{"formula": "TiPdSi2", "sg": "Pmc21", "case": "+3% biaxial strain in the (001) plane", "xc": "PBEsol", "lattice constant a [Å]": 3.843, "lattice constant b [Å]": 4.900, "lattice constant c [Å]": 6.270, "density [g/cm³]": 5.919, "mean distance to the nearest neighbour [Å]": 2.488, "shortest distance from Si to its first shell of neighbours [Å]": 2.479}